Computed values

Compound	Space group	Functional	Result
monoclinic SnZrCu4Se6	Cm	MACE-MPA-0 (machine-learned potential)	bulk elastic modulus 51 GPa
monoclinic K2RbFrCl4	P2/m	GGA-PBEsol	enthalpy of formation -1.95 eV/atom
ZrTaV6	Amm2	MACE-MPA-0 (machine-learned potential)	bulk elastic modulus 132 GPa
tetragonal CuCo4	I4/m	GGA-PBEsol	V/N 10.7 Å³ per atom